Compound; Symmetry; Case; Method; Remark; Result; measured
HfW3C2As2; P3m1; on the lattice of HfTa3C2As2; GGA-PBEsol; -; D(E) averaged from about 0.2 eV below to about 0.2 eV above EF 0.482 states/eV per atom; -
Pb2S3; C2/m; -; rVV10; -; mean atomic volume 28 Å^3/atom; -
Ga3NAs2; P3m1; -1.2% biaxial strain in the (10-10) plane; MS-PBEl; -; theoretical bandgap energy 0.0 eV; -
Ba2YZrO6; C2/m; -2.4% biaxial strain in the (001) plane; MACE-MPA-0 (machine-learned potential); -; min. optical phonon freq. at Γ (imag. as negative) 50.13 1/cm; -
W2N; P63/mmc; +4.5% biaxial strain in the (10-10) plane; r²SCAN; -; "lattice constant c 10.79 Å; mass density 16.70 g/cm3; mean distance to the closest neighbouring atom 2.189 Å; min. N–1NN distance 2.189 Å; first-shell N bond distance (max.) 2.233 Å; out-of-plane strain normal to (10-10) -4.380 %"; unstrained W2N (cubic, Fm-3m): density 17.8 g/cm³ (298 K)
ordered AlP0.75Sb0.25; I-42m; -; GFN1-xTB (tight binding); -; mean atomic volume 22 Å^3/atom; -
Sc3AlN4; Pm-3m; at 5 GPa; HSE; -; theoretical minimum direct band gap 1.383 eV; -
Sr2Cs2PAs; P4mm; -; r²SCAN; -; mean atomic volume 40 Å^3/atom; -
BaSrPdZn; R3m; -; optB86b-vdW; -; D(E) averaged from about 0.2 eV below to about 0.2 eV above EF 0.735 states/eV per atom; -
Na2LiInBr2Cl4; P1; -; vdW-DF-cx; doubtful: it includes the strain energy of another functional's geometry; formation enthalpy -1.6 eV atom⁻¹; -
SnTiS2Te2; P3m1; -; r²SCAN+D3(BJ); -; min. optical phonon freq. at Γ (imag. as negative) 23.72 1/cm; -
2H-NbSe2; -; +3% shear strain between [1-100] and [0001]; DFT-LDA; -; "D(E) averaged from about 0.2 eV below to about 0.2 eV above EF 0.934 states/eV per atom; E_strain 0.221 meV/atom; shearing stress (τ) 0.088 GPa"; -